adsorbate-free Mo(110), surface Mo atom (bonded to 10 Mo, and to Cl and W of the adsorbate; level with the adsorbate-free surface's top heavy atom; one of 2 alike) beside intact adsorbed WCl5, coverage 0.89 per nm²
functional: r²SCAN+rVV10
remark: at best metastable, as a reacted form is lower
shortest Mo-Mo bond distance: 2.65 angstrom
Mo-Mo bond length (max): 3.19 angstrom
Mo(surface)-Cl(adsorbate) bond distance: 2.52 angstrom
Mo(surface)-W(adsorbate) bond distance: 2.59 angstrom